We ran r²SCAN on orthorhombic Ba3SiO [Imma] (at 6 GPa) and found that its longest O–neighbour distance in the first coordination sphere is 2.641 Å and its ΔV/V_0 is -10.83 %.